Computed values

According to r²SCAN+rVV10, Sr/Zr co-doped BaTiO₃ perovskite (6 Sr replacing Ba and 6 Zr replacing Ti per 8 f.u.) (single SQS, unstressed, space group Cc (No. 9)) (remark: not checked against measurements) has an effective coordination number of Sr of 9.2, a maximum displacement of strontium atoms from their ideal sites of 0.17 Å, an average bond length at the Zr sites of 2.089 Å, a smallest nearest-neighbor distance around Zr of 2.055 Å, an effective coordination number of Zr of 6 and a maximum displacement of zirconium atoms from their ideal sites of 0.05 Å.